compound & symmetry & theory & remark & calculated electronic band gap [eV] & lab value \\
\hline
PtZn2In & P63/mmc & DFT (r2SCAN) & - & 0.0 & - \\
beta-copper tetraborate & - & hybrid DFT (HSE06) & - & 4.3 & - \\
ZrNbAl & No. 139 & DFT (r2SCAN) & - & 0.0 & - \\
CuTaF6 & C2/m & hybrid DFT (HSE06) & - & 3.3 & - \\
YPt$_{10}$Bi & No. 47 & DFT (r2SCAN) & - & 0.0 & - \\
RbAuCl2 & P63/mmc & hybrid DFT (HSE06) & - & 5.0 & - \\
K3Y3ZrS8 & R-3m & hybrid DFT (HSE06) & - & 2.8 & - \\
B2 AgF & - & hybrid DFT (HSE06) & - & 1.3 & AgF (rocksalt, Fm-3m): band gap 2.8 eV (indirect) \\
C38H34N6 & P-1 & hybrid DFT (HSE06) & - & 2.0 & - \\
C6H4CdNO5P & P21/c & hybrid DFT (HSE06) & - & 3.9 & - \\
Tl$_2$PbBe$_2$F$_8$ & No. 166 & hybrid DFT (HSE06) & - & 5.7 & - \\
Hg$_2$NiTeO$_6$ & No. 148 & hybrid DFT (HSE06) & - & 1.8 & - \\
C$_{16}$H$_{15}$NO & No. 1 & r2SCAN+rVV10 & - & 3.8 & - \\
PrUO$_4$ & No. 166 & r2SCAN+U & 4f levels left out & 1.4 & - \\
Mg$_5$In$_4$Ga & No. 123 & DFT (r2SCAN) & - & 0.0 & - \\
La2ScVS6 & P21/c, no. 14 & hybrid DFT (HSE06) & - & 1.6 & - \\